Computed values

transition-state theory on rev-vdW-DF2//r²SCAN+rVV10 run on (0001)-oriented beta-Si3N4 with surface concentrations of 6.0 NH2/nm2 and 6.0 NH/nm2, reaction N-Ta(NtBu)(NEt2)2* + NH3 + NH3 → N-Ta(NtBu)(NH2)(NEt2)* + HNEt2 + NH3 (co-reactant's ligand exchange; following N-H* + Ta(NtBu)(NEt2)3 → N-Ta(NtBu)(NEt2)2* + HNEt2; the grafted Ta is bonded to one NH of the surface), A_cell = 1.50 nm² (remark: r2SCAN+rVV10 missed its lab check on barriers) finished: base-10 logarithm of the forward reaction rate constant (s⁻¹) from the adsorbed complex at 100 °C = -5.1, base-10 logarithm of the forward reaction rate constant (s⁻¹) from the adsorbed complex at 200 °C = -2.0, base-10 logarithm of the forward reaction rate constant (s⁻¹) from the adsorbed complex at 300 °C = -0.1, base-10 logarithm of the forward reaction rate constant (s⁻¹) from the adsorbed complex at 400 °C = 1.3
transition-state theory on ωB97M-V//r²SCAN+rVV10 run on silanol-terminated SiO2(101) in the α-cristobalite structure, αOH = 4.9 OH/nm² (single silanols only), reaction O-Ni(C5H5)* + H2O → O-Ni(OH)* + CpH (co-reactant's ligand exchange; following O-H* + NiCp2 → O-Ni(C5H5)* + CpH; the grafted Ni is bonded to one O of the surface), in-plane supercell area 1.63 nm² (remark: r2SCAN+rVV10 missed its lab check on barriers; a higher saddle may lie on the way) finished: log10 of the surface reaction rate constant in s⁻¹, starting from the adsorbed state, at 300 °C = 1.3, log10 of the surface reaction rate constant in s⁻¹, starting from the adsorbed state, at 400 °C = 3.0
transition-state theory on HSE06-D3(BJ)//r²SCAN+rVV10 run on otherwise hydrogen-terminated Ge(110) surface, reaction GeH3* → GeH* + H2(g) (elimination from an adsorbed fragment; the group's H leaves with one of its own H atoms) at two bonded surface atoms (Ge-GeH3 and Ge-H), in-plane supercell area 1.36 nm² (remark: not checked against measurements; a higher saddle may lie on the way; a lower path may exist; the surface rearranged as it relaxed) finished: base-10 logarithm of the barrier-crossing rate constant in s⁻¹ at 300 °C = -1.5, base-10 logarithm of the barrier-crossing rate constant in s⁻¹ at 400 °C = 0.7, base-10 logarithm of the barrier-crossing rate constant in s⁻¹ at 500 °C = 2.4
transition-state theory on HSE06-D3(BJ)//r²SCAN+rVV10 with a ωB97M-V cluster correction run on otherwise hydrogen-terminated Si(110) surface, reaction CH3* + H* → CH4(g) (recombinative desorption) at two top atoms that face each other across a trough (Si-CH3 and Si-H), in-plane supercell area 1.25 nm² (remark: r2SCAN+rVV10 missed its lab check on barriers) finished: log10 of the rate constant in s⁻¹ from the start of the path at 400 °C = -10.5, log10 of the rate constant in s⁻¹ from the start of the path at 600 °C = -5.1, log10 of the rate constant in s⁻¹ from the start of the path at 800 °C = -1.6, log10 of the rate constant in s⁻¹ from the start of the path at 1000 °C = 0.7
transition-state theory on RPBE//r²SCAN+rVV10 run on (10-14) MgCl2, ligand transfer Cl* + Hacnac → acnac* + HCl (acnac = 4-iminopent-2-en-2-olate), which hands acnac to a top Mg atom (originally bonded to 5 Cl), 1.56 nm² slab cell (remark: r2SCAN+rVV10 missed its lab check on barriers) finished: log10 of the surface reaction rate constant in s⁻¹ at 150 °C, from the adsorbed state = -6.1, log10 of the surface reaction rate constant in s⁻¹ at 250 °C, from the adsorbed state = -2.3, log10 of the surface reaction rate constant in s⁻¹ at 350 °C, from the adsorbed state = 0.2
transition-state theory on HSE06-D3(BJ)//r²SCAN+rVV10 run on fluorinated wurtzite ZnO(10-10) with 11.9 F/nm², ligand transfer F* + HfCl4 → Cl* + HfFCl3, which hands Cl to a top Zn atom (originally bonded to 4 F and 1 O), 1.34 nm² slab cell (remark: r2SCAN+rVV10 missed its lab check on barriers; a higher saddle may lie on the way; the products lie above the transition state; the saddle may be that of another motion; the surface is metastable, as it has a lower form) finished: log10 of the surface reaction rate constant in s⁻¹ at 150 °C, from the adsorbed state = 7.5, log10 of the surface reaction rate constant in s⁻¹ at 250 °C, from the adsorbed state = 8.5, log10 of the surface reaction rate constant in s⁻¹ at 350 °C, from the adsorbed state = 9.2
transition-state theory on ωB97M-V//r²SCAN+rVV10 run on hydroxylated hexagonal-phase La2O3 (0001) (OH coverage = 10.0 nm⁻²), reaction O-TiCl3* + H2O → O-TiCl2(OH)* + HCl (co-reactant's ligand exchange; following O-H* + TiCl4 → O-TiCl3* + HCl; the grafted Ti is bonded to one O and two OH of the surface), in-plane supercell area 1.20 nm² (remark: r2SCAN+rVV10 missed its lab check on barriers; the barrier may be largely the molecule's release from another site; the products lie above the transition state) finished: log10 of the surface reaction rate constant in s⁻¹, starting from the adsorbed state, at 400 °C = 7.8
transition-state theory on r²SCAN+rVV10 run on Si0.5Ge0.5(100), with OH on each dimer's Si and H on its Ge, on alternate sides of the row, etch step (*Ge)(*GeH)(*Si)Si(OH) + HF(g) → (*Ge)(*Si)SiF(OH) + *GeH2 (HF breaking the Si-Ge dimer bond), at the Si that starts bonded to O at 1.66, Si at 2.36, Ge at 2.40 and Ge at 2.46 Å, whose 2.46 Å bond breaks, 1.22 nm² cell (remark: this method missed its lab check on barriers; one random arrangement of the alloy) finished: log10 k (k in s⁻¹, reaction from the adsorbed state, 25 °C) = -14.1, log10 k (k in s⁻¹, reaction from the adsorbed state, 250 °C) = -2.5, log10 k (k in s⁻¹, reaction from the adsorbed state, 600 °C) = 3.7
transition-state theory on RPBE//r²SCAN+rVV10 run on amorphous Si2N2O with 1.7 NH2, 3.4 OH and 3.4 NH per nm², etch step (*NH)2(*O)SiF + HF(g) + H2O(g) → (*NH)(*O)SiF2 + *NH2 + H2O(g) (HF breaking the Si-N back bond, with H2O as the proton's relay), at the Si that starts bonded to F at 1.59, O at 1.64, N at 1.69 and N at 1.71 Å, whose 1.71 Å bond breaks, 1.18 nm² cell (remark: r2SCAN+rVV10 missed its lab check on barriers; a higher saddle may lie on the way; a proton is already shared or passed in the adsorbed state; its edge-sharing tetrahedra may be unusually reactive; one patch of a glass that a learned potential made; one site of one small amorphous model; the surface is metastable, as it has a lower form) finished: log10 k (k in s⁻¹, reaction from the adsorbed state, 25 °C) = -13.9, log10 k (k in s⁻¹, reaction from the adsorbed state, 250 °C) = -2.9, log10 k (k in s⁻¹, reaction from the adsorbed state, 600 °C) = 2.8
transition-state theory on RPBE//r²SCAN+rVV10 run on H-covered In0.25Ga0.75N(0001), reaction H* + H* → H2(g) (recombinative desorption) at two neighbouring top atoms (Ga-H and Ga-H), H on three top atoms in four, 1.11 nm² cell (remark: r2SCAN+rVV10 missed its lab check on barriers; one random arrangement of the alloy) finished: base-10 logarithm of the barrier-crossing rate constant in s⁻¹ at 700 °C = 3.6, base-10 logarithm of the barrier-crossing rate constant in s⁻¹ at 900 °C = 5.5, base-10 logarithm of the barrier-crossing rate constant in s⁻¹ at 1100 °C = 6.9
transition-state theory on r²SCAN+rVV10 run on clean InAs(001)-(2×4)β2, reaction PH2C(CH3)3(g) → PHC(CH3)3* + H* (dissociative adsorption) at the two atoms of one dimer (bare As and bare As), dimer in the top layer, surface cell of 2.96 nm² (remark: this method missed its lab check on barriers; the adsorbed state is at another site) finished: log10 of the surface reaction rate constant in s⁻¹, starting from the adsorbed state, at 400 °C = 0.5, log10 of the surface reaction rate constant in s⁻¹, starting from the adsorbed state, at 550 °C = 2.8, log10 of the surface reaction rate constant in s⁻¹, starting from the adsorbed state, at 700 °C = 4.4
transition-state theory on ωB97M-V//r²SCAN+rVV10 run on adsorbate-free amorphous Al2O3, ligand transfer O* + Hacnac → O-H* + acnac* (acnac = 4-iminopent-2-en-2-olate), which hands acnac to a top Al atom (originally bonded to 3 O), 1.11 nm² slab cell (remark: not checked against measurements; one patch of a glass that a learned potential made) finished: log10 of the surface reaction rate constant in s⁻¹ at 150 °C, from the adsorbed state = 10.7, log10 of the surface reaction rate constant in s⁻¹ at 250 °C, from the adsorbed state = 11.2, log10 of the surface reaction rate constant in s⁻¹ at 350 °C, from the adsorbed state = 11.5
transition-state theory on ωB97M-V//r²SCAN+rVV10 run on (10-14) NiCl2, ligand transfer Cl* + Hdmae → dmae* + HCl (dmae = 2-dimethylaminoethoxide), which hands dmae to a top Ni atom (originally bonded to 5 Cl), 1.44 nm² slab cell (remark: r2SCAN+rVV10 missed its lab check on barriers; a higher saddle may lie on the way; a lower path may exist; the barrier may be largely the molecule's release from another site) finished: log10 of the surface reaction rate constant in s⁻¹ at 150 °C, from the adsorbed state = -7.7, log10 of the surface reaction rate constant in s⁻¹ at 250 °C, from the adsorbed state = -3.8, log10 of the surface reaction rate constant in s⁻¹ at 350 °C, from the adsorbed state = -1.1
transition-state theory on RPBE//r²SCAN+rVV10 run on bare Si0.5Ge0.5(001)-2×1 surface, epitaxially strained to silicon (−2.0%), reaction S (adatom) + Si (top layer) → S (top layer) + Si (adatom) (an adatom's exchange into the top layer), in-plane supercell area 2.36 nm² (remark: not checked against measurements; its electronic state is in doubt; one random arrangement of the alloy) finished: base-10 logarithm of the barrier-crossing rate constant in s⁻¹ at 400 °C = 1.4, base-10 logarithm of the barrier-crossing rate constant in s⁻¹ at 600 °C = 4.1, base-10 logarithm of the barrier-crossing rate constant in s⁻¹ at 800 °C = 5.8, base-10 logarithm of the barrier-crossing rate constant in s⁻¹ at 1000 °C = 6.9
transition-state theory on r²SCAN+rVV10 run on hydroxylated monoclinic HfO2(-111) with 2.3 terminal and 2.3 bridging OH/nm², reaction O-H* + NiCp2 → O-Ni(C5H5)* + CpH (first ligand exchange), in-plane supercell area 1.31 nm² (remark: this method missed its lab check on barriers; a higher saddle may lie on the way; a spin crossing wasn't calculated; the saddle may be that of another motion) finished: log10 of the rate coefficient in s⁻¹ for the barrier crossing out of an intermediate at 100 °C = -1.4, log10 of the rate coefficient in s⁻¹ for the barrier crossing out of an intermediate at 200 °C = 1.8, log10 of the rate coefficient in s⁻¹ for the barrier crossing out of an intermediate at 300 °C = 3.9, log10 of the rate coefficient in s⁻¹ for the barrier crossing out of an intermediate at 400 °C = 5.4
transition-state theory on RPBE//r²SCAN+rVV10 run on otherwise clean silicon (001)-2×1 surface with one phosphorus atom just beneath the site, reaction SiH2Cl* → SiH2* + Cl* (decomposition of an adsorbed fragment; the group's Cl moves to a surface Si atom that is three or more bonds from its site, and its Si atom bonds to a surface Si atom that is two bonds from its site) at the two atoms of one dimer (Si-SiH2Cl and Si-Cl), in-plane supercell area 2.36 nm² (remark: r2SCAN+rVV10 missed its lab check on barriers; the reference surface relaxed to a lower form; this method's largest rise lies between other states) finished: log10 of the rate constant in s⁻¹ from the start of the path at 400 °C = 9.5, log10 of the rate constant in s⁻¹ from the start of the path at 600 °C = 10.1, log10 of the rate constant in s⁻¹ from the start of the path at 800 °C = 10.4, log10 of the rate constant in s⁻¹ from the start of the path at 1000 °C = 10.6